[PBE+D3(BJ)] HgCdCl2Br2 in P2_1/m, P21/m site ordering, fraction of unlike pairs = 67%: relative energy taking the P21/m atomic ordering with 0% unlike-species pairs as zero = 0.044 meV atom⁻¹
[PBE+D3(BJ)] Ta2WNbSe8 in P3m1 (remark: doubtful): near-Fermi-level density of states (DOS, window half-width ≈ 0.4 eV) = 0.532 states/eV per atom
[PW91] Nb2Se2STe, two-dimensional structure, in the unit cell of Mo2Se2STe: near-Fermi-level density of states (DOS, window half-width ≈ 0.2 eV) = 0.826 states/eV per atom
[r2SCAN meta-GGA] MoNi4 in I4/m: near-Fermi-level density of states (DOS, window half-width ≈ 0.2 eV) = 0.964 states/eV per atom
[EAM (force field)] WMo6 in Fmmm, -3% biaxial strain in the (010) plane, other dimensions held: energy difference ΔE with respect to the unstrained lattice = 60.56 meV atom⁻¹, average in-plane stress (tensile positive) = -22.10 GPa
[DFT (PBE)] zinc blende aluminum arsenide, (110) plane strained biaxially by +1.6%: m_h* (harmonic average over directions) = 0.212 m0, energy difference ΔE with respect to the unstrained lattice = 5.237 meV atom⁻¹, average in-plane stress (tensile positive) = 2.209 GPa
[DFT (PBE)] VTaSe5 in C2/m: volume = 32 Å³/atom
[DFT (PBEsol)] Li2AsCl in P-6m2, at 4 GPa: ΔV/V_0 = -10.15 %
[DFT (PBE)] VNbO4 in P-421m, on the lattice of TaNbO4: net magnetic moment μ = 0.3 μB/atom
[LDA (VWN)] MoSeTe in P6_3mc: CBM effective mass = 0.53 m0
[DFT (PBEsol)] chalcopyrite magnesium silicon nitride in I-42d: frequency of the lowest Γ-point optical mode (negative values denote imaginary frequencies) = 292.0 cm⁻¹, mean high-frequency relative permittivity = 4.482, directionally averaged long-wavelength refractive index = 2.117, birefringence (n_e − n_o) = 0.077
[GW (G₀W₀@LDA)] CsCl-type potassium bromide: calculated VBM–CBM gap = 6.3 eV; vs expt.: KBr (phase not stated): band gap 7.4 eV (single crystal, direct)
[PET-OMat-S (machine-learned potential)] InBNAs in P3m1: volume = 15 Å³/atom
[GW (G₀W₀@PBE)] WSnO5 in Pm: calculated VBM–CBM gap = 1.6 eV
[DFT-LDA] TiCr2NbO8 in Cmmm (remark: doubtful: it includes the strain energy of another functional's geometry): enthalpy of formation = -2.7 eV atom⁻¹
[DFT (PBEsol)] zinc blende indium arsenide in F-43m, +1.5% uniaxial strain parallel to [111]: calculated VBM–CBM gap = 0.0 eV; vs expt.: unstrained InAs (cubic, F-43m): band gap 0.36 eV (300 K)
[r2SCAN+D3(BJ)] Hf3SSe5 in R3, (0001) in-plane biaxial strain of +1%, no out-of-plane cell relaxation: CBM effective mass = 0.55 m0
[DFT (PBEsol)] AlCu2Co2 in Imm2: net magnetic moment μ = 0.5 μB/atom
[DFT (PBEsol)] ZnSn3O4, two-dimensional structure, isotropic in-plane strain of +4.5%: calculated lowest direct band-gap energy E_dir = 2.530 eV
[DFT (PBE)] Zr2SrPbO6 in P4/mmm: volume = 15 Å³/atom
[SevenNet-0 (machine-learned potential)] GaInAsSb in Pmm2: volume = 30 Å³/atom
[DFT (PBEsol)] Pd4Se in P-42_1c: near-Fermi-level density of states (DOS, window half-width ≈ 0.2 eV) = 0.461 states/eV per atom
[DFT (PBE)] HgCdSSe in P3m1: B_0 = 47 GPa
[DFT (PBEsol)] NaCl-type barium selenide, at p = 0.5 GPa: lattice parameter a = 6.524 angstrom, D_calc = 5.175 g/cm³, avg. NN distance r_NN = 3.262 angstrom, shortest Se–X distance (X in the first shell) = 3.262 angstrom, distance from selenium to the furthest atom in its first coordination sphere = 3.262 angstrom, ΔV/V_0 = -1.189 %; vs expt.: BaSe (cubic, Fm-3m) at ambient pressure: a = 6.633 Å, density 5.02 g/cm³ (298 K)